Computed values

Formula & Space group & System & expt. & Functional & Remark & Result \\
\hline
ordered Sn$_{0.5}$Ge$_{0.5}$O$_2$ & P$\bar{4}$2$_1$m, tetragonal & tantalum incorporated on the tin sublattice (TaSn), 1 out of 4 & - & vdW-DF2 & - & calculated widest band gap in the vicinity of the Fermi level 1.097 eV; calculated energy of the lowest unoccupied state relative to the highest occupied state 0.000 eV \\
GeSi$_2$N$_4$ & Pm, monoclinic & carbon incorporated on the nitrogen sublattice (CN) (site 3 of 8), dopant: C, 12.5% & - & HSE06@PBE & - & calculated widest band gap in the vicinity of the Fermi level 1.883 eV; calculated energy of the lowest unoccupied state relative to the highest occupied state 1.479 eV; net magnetic moment of the simulation cell (spin only) 1 μ_B; maximum site-projected spin moment 0.225 μ_B \\
La3YO6 & P3m1 & - & - & LDA & - & calculated widest band gap in the vicinity of the Fermi level 3.794 eV; calculated energy of the lowest unoccupied state relative to the highest occupied state 3.794 eV \\
ordered Sn$_{0.2}$Si$_{0.8}$C & R3m, rhombohedral & neutral antisite carbon on the silicon sublattice (CSi) (site 3 of 4), 40-atom supercell & - & PBE & - & calculated widest band gap in the vicinity of the Fermi level 0.796 eV; calculated energy of the lowest unoccupied state relative to the highest occupied state 0.796 eV \\
Ta$_2$O$_5$ & Cmmm, orthorhombic & nitrogen incorporated on the oxygen sublattice (NO) (site 3 of 3), +1.5% biaxial strain in the (001) plane, 1/20 doping & undoped Ta2O5 (phase not stated): band gap 4.0 eV & PBE & - & calculated widest band gap in the vicinity of the Fermi level 1.070 eV; calculated energy of the lowest unoccupied state relative to the highest occupied state 1.070 eV \\
Cd$_6$SSe$_5$ & Cm, monoclinic & - & - & HSE06 & - & calculated widest band gap in the vicinity of the Fermi level 1.607 eV; calculated energy of the lowest unoccupied state relative to the highest occupied state 1.607 eV \\
TiSn$_3$S$_6$Se$_2$ & Cm, monoclinic & - & - & PBE & - & calculated widest band gap in the vicinity of the Fermi level 0.212 eV; calculated energy of the lowest unoccupied state relative to the highest occupied state 0.212 eV \\
Si$_3$H & - & neutral vacant hydrogen site (VH) in a sheet, 32-atom supercell & - & HSE06@PBE & doubtful & calculated widest band gap in the vicinity of the Fermi level 0.972 eV \\
ordered Si$_{0.5}$Ge$_{2.5}$N$_4$ & I$\bar{4}$, tetragonal & gallium incorporated on the germanium sublattice (GaGe) (site 2 of 2), dopant: Ga, 10% & - & LDA & - & calculated widest band gap in the vicinity of the Fermi level 1.872 eV; calculated energy of the lowest unoccupied state relative to the highest occupied state 0.000 eV \\
GaAl$_2$As$_3$ & P3m1, trigonal & neutral vacant arsenic site (VAs) (next to 3 Al and 1 Ga), 24-atom supercell & - & LDA & doubtful: the moment doesn't fit the electron count, so bands are partly filled on this k-mesh & calculated widest band gap in the vicinity of the Fermi level 0.250 eV; calculated energy of the lowest unoccupied state relative to the highest occupied state 0.000 eV \\
rhombohedral BiFeO$_3$ & - & neutral vacant iron site (VFe), 30-atom supercell & - & PBEsol & doubtful & calculated widest band gap in the vicinity of the Fermi level 0.258 eV; calculated energy of the lowest unoccupied state relative to the highest occupied state 0.000 eV \\
AlBP$_2$ & Pm, monoclinic & sulfur incorporated on the phosphorus sublattice (SP) (site 2 of 6), 1 out of 12 & - & r2SCAN & - & calculated widest band gap in the vicinity of the Fermi level 0.513 eV; calculated energy of the lowest unoccupied state relative to the highest occupied state 0.000 eV \\